Calculated properties

r2SCAN + spin-orbit coupling gives HfTe6Cl6 [Pbcm] a valence-band spin splitting of 0.00 meV, a valence-band spin-splitting strength αv of 0.00 eV Å, a conduction-band spin splitting of 0.00 meV and a conduction-band spin-splitting coefficient α of 0.00 eV Å.